Compound; Space group; System; Method; Strain perpendicular to the (001) plane [%]
MoGeSi; I4mm; +1.5% biaxial strain in the (001) plane; GGA-PBEsol; -0.602
ordered Hf0.4Zr0.6O2; I4/mmm; biaxial ε_∥ = +0.75%, (001) plane; GGA-PBE; -0.256
Cd5SSe4; R3m; +1% biaxial strain in the (001) plane; GGA-PBEsol; -0.889
stannite Cu2HgGeS4; -; biaxial ε_∥ = +2%, (001) plane; r²SCAN; -2.689